Simulation summary

- orthorhombic Ta$_6$CrMn$_5$ (Cmmm): r²SCAN fractional change in magnetic moment per fractional change in volume 16.6, bulk modulus 247 GPa
- rhombohedral MnTiF$_6$·6H$_2$O (R$\bar{3}$): r2SCAN+U+rVV10 m(Mn) 4.30 Bohr magnetons